Simulation summary

PtPdSi (No. 38); r2SCAN+rVV10; average DOS within approximately ±0.4 eV of the Fermi level 0.190 states/eV per atom
GaAl6PAs6 (P1); r2SCAN+D3(BJ); computed largest spacing between adjacent energy levels near the Fermi level 1.772 eV; computed E<sub>LUMO</sub> − E<sub>HOMO</sub> 1.772 eV
K4PtNiH4 (P4/mmm); DFT (PBE) (remark: doubtful: the gap is so narrow that the bands may be crossed or inverted); computed E<sub>gap</sub> 0.1 eV
hexagonal diamond Si (11-20) (No. 194), film thickness: 15.3 Å, termination: H; DFT (PBE); computed E<sub>gap</sub> 0.9 eV; vs expt.: bulk Si (4H, P63/mmc): optical gap 1.2 eV (single crystal)
WMoN<sub>2</sub> (No. 194), tin dopant on a molybdenum site, with 25% tin; rev-vdW-DF2; average DOS within approximately ±0.4 eV of the Fermi level 0.410 states/eV per atom
Cr<sub>3</sub>Te<sub>4</sub> (001) (No. 12), 18.4 Å thin film; r2SCAN meta-GGA; average DOS within approximately ±0.2 eV of the Fermi level 0.349 states/eV per atom; spin polarisation in the vicinity of the Fermi level 91.40 %; largest atomic spin magnetic moment 3.538 Bohr magnetons
MgCuSn (110) (No. 216), 4.4 Å thin film; DFT (PBEsol); surface energy γ 1.0 J/m2
ScInSb<sub>4</sub>Se<sub>8</sub>Br<sub>2</sub>, two-dimensional crystal; DFT (PBEsol); enthalpy of mixing from the two-dimensional end members InSb<sub>2</sub>Se<sub>4</sub>Br and ScSb<sub>2</sub>Se<sub>4</sub>Br of the same structure type 8.080 meV per atom